Calculated properties

platinum in Fm-3m, Si solute atom at an Pt lattice site, coherent TB on (111), by r2SCAN meta-GGA => Bader charge of Si (on the site nearest the fault plane) 1.41 e, distance from Si to its nearest atom (on the site nearest the fault plane) 2.48 Å, Bader charge of Si (far from the fault) 1.07 e, distance from Si to its nearest atom (far from the fault) 2.712 Å, relaxation volume (far from the fault) -2.9 Å³